{"formula": "gaseous SnMe(SiH3)", "case": "name: methyl(silyl)tin", "xc": "ωB97M-V//ωB97X-D3(BJ)", "change in the cation's energy on relaxing from the neutral's geometry (the cation is rearranged) [eV]": -0.97, "change in the anion's energy on relaxing from the neutral's geometry [eV]": -0.10}
{"formula": "gaseous Si(NMe2)3(OMe)", "case": "name: tris(dimethylamino)(methoxy)silane", "xc": "ωB97M-V//ωB97X-D3(BJ)", "change in the cation's energy on relaxing from the neutral's geometry [eV]": -0.61}